Computed values

formula & space group & case & theory & remark & result \\
\hline
niobium oxide dibromide & C2 & - & r²SCAN+rVV10 & - & computed monolayer band gap 1.12 eV; computed minimum vertical band gap of the free-standing layer 1.33 eV \\
monoclinic gallium(III) oxide & - & (Ti$_{Ga}$–C$_{O}$) defect complex & HSE & - & M$_{tot}$ (q = +3) 0 μB; M$_{tot}$ (q = +1) 0 μB; M$_{tot}$ (q = -1) 0 μB \\
NaErSe2 & R-3m & (10-14) surface, ending in Se over NaEr, from the bulk band edges & HSE & 4f levels left out & ionization energy 5.50 eV \\
YAG (YAG) & - & Zr$_{Y}$ center & r²SCAN with HSE06 band edges & - & E(0/+1) - E$_{VBM}$ 4.98 eV; E$_{CBM}$ - E(0/+1) 1.28 eV; E(−1/0) - E$_{VBM}$ 6.16 eV; E$_{CBM}$ - E(−1/0) 0.10 eV \\
orthorhombic lithium superoxide & - & (001) surface plane, top layer LiO$_{2}$, then LiO$_{2}$, from the bulk band edges & r²SCAN & - & ionization energy 4.71 eV \\
NiTi$_{4}$S$_{8}$ & C2/m & (100) surface plane, top layer 2 S, then Ti & r²SCAN & - & work function Φ 5.21 eV \\
SrAg$_{2}$MnV$_{2}$O$_{8}$ & C2/c & (10$\bar{2}$) surface plane, top layer O, then O, O and V, from the bulk band edges & HSE & - & ionization energy 6.43 eV \\
YPd2Ge2 & I4/mmm & (101) surface, ending in half a plane of Y over Pd & r²SCAN & - & out-of-plane displacement of outer yttrium atoms (positive away from the slab centre) -0.49 Å \\
Sr2BiV3O11 & P-1 & Pb on Bi's site & r²SCAN with HSE06 band edges & - & E(−1/+1) - E$_{VBM}$ 1.47 eV; E$_{CBM}$ - E(−1/+1) 2.57 eV \\
ErBi$_{2}$O$_{4}$Cl & P4/mmm & Bi$_{Er}$ center & r²SCAN with HSE06 band edges & further charges may be stable & number of unpaired electrons outside 4f shells in charge state +2 0.00; number of unpaired electrons outside 4f shells in charge state +1 1; number of unpaired electrons outside 4f shells in charge state 0 0.00 \\
Ni$_{2}$SbTe$_{2}$ & P6$_{3}$/mmc & - & r²SCAN+rVV10 & - & ΔE$_{f}$ -0.28 eV per atom \\
Be$_{x}$Zn$_{1-x}$SiN$_{2}$ (x = 0.375) & Pna2$_{1}$ & random solid solution & HSE & - & computed band gap with SOC 5.68 eV; computed smallest direct gap 5.83 eV; computed band-gap bowing 1.67 eV \\